DFT results

crystal	case	theory	result
product complex of the gas-phase ligand exchange BHCl2 + BH3 → BH2Cl + BH2Cl	singlet spin state	ωB97X-D3(BJ)	separation of the boron and chlorine atoms between which the reaction forms a bond 1.77 Å; bond order (Mayer) of the B–Cl bond formed on going from reactants to products 1.26
gas-phase formation of RhBrCl2 and BBr2Cl from RhCl3 and BBr3 via ligand exchange	-	ωB97X-D3(BJ)	distance between the newly bonded B and Cl atoms in the second product 1.73 Å; second-product Mayer bond order for the newly created B–Cl bond 1.36; Hirshfeld atomic charge of B in the second reaction product 0.11 e